| Compound | Method | Remark | Energy of the configuration with broken surface bonds relative to the lowest-energy intact one [eV] |
|---|---|---|---|
| Nb_2 on clean monoclinic HfO2(-111) | r2SCAN+rVV10 | this method missed its lab check; reactions weren't searched for, so a lower one may exist | -0.01 |
| a 4-atom Pt cluster on TiN(111), with a full layer of NH in the places of the next N | r2SCAN+rVV10 | an idealized termination; this method missed its lab check; reactions weren't searched for, so a lower one may exist | -1.34 |
| Mn_5 cluster on monolayer MoTe2 | r2SCAN+rVV10 | this method missed its lab check; reactions weren't searched for, so a lower one may exist | -5.54 |
| Pd_5 cluster on bare TaN(100) with a distorted cubic structure of the substrate | PBEsol | a soft, vacancy-free slab, unlike the real crystal; the same calculation in r2SCAN+rVV10 missed its lab check; reactions weren't searched for, so a lower one may exist | -0.19 |
| Au_3/InP(110) (clean surface) | r2SCAN+rVV10 | this method missed its lab check; reactions weren't searched for, so a lower one may exist | 0.08 |
| cluster of 6 Ta atoms on bare CoSi2(111) ending in Si-Co-Si | r2SCAN+rVV10 | this method missed its lab check; reactions weren't searched for, so a lower one may exist | 0.05 |